Task: estimate the r2SCAN+rVV10 result for Cd2TeS (space group P-4m2).
Answer: hole effective mass in the ab plane 0.47 m_0 and hole effective mass along c 0.92 m_0

Task: estimate the DFT-r2SCAN result for tetragonal AlRhO4 (space group I41md).
Answer: main component V_zz of the EFG tensor at Al 0.72 ×10²¹ V/m², (V_xx − V_yy)/V_zz at the Al site 0.04, magnitude of the Al quadrupole coupling constant 2.56 MHz, highest nuclear quadrupole resonance frequency of aluminum 0.769 MHz, main component V_zz of the EFG tensor at Rh 15.1 ×10²¹ V/m² and (V_xx − V_yy)/V_zz at the Rh site 0.28

Task: estimate the DFT-r2SCAN result for monoclinic Sr2Pd3Si2 (space group C2/m).
Answer: small-sphere absorption in water over the 400–700 nm range 21 μm²/μm³ and small-sphere absorption in water over the 700–1350 nm range 5.2 μm²/μm³

Task: estimate the r2SCAN+U result for rhombohedral CoPtF6 (space group R-3).
Answer: ⟨μ_spin(Co)⟩ including induced moments 3 μB

Q: What does DFT-r2SCAN give for Na2CrO4 (space group Cmcm)?
A: The C44 is 21.4 GPa, the C55 is 25.6 GPa and the C66 is 10.6 GPa.

Task: estimate the DFT-r2SCAN result for Dy2Zn17 (space group P63/mmc).
Answer: worst-axis resistivity scaling figure of merit ρ_0 × λ 21.7 ×10⁻¹⁶ Ω m²

Q: What does DFT-r2SCAN give for orthorhombic In2HfO5 (space group Pnma)?
A: The C44 is 48.9 GPa, the C55 is 66.0 GPa and the C66 is 85.6 GPa.

Task: estimate the DFT-r2SCAN result for orthorhombic BaH2TeO2F4 (space group Pmn21).
Answer: electron effective mass along a 1.8 m_0, electron m* (∥ c) 2.5 m_0 and m_e*[010] 14 m_0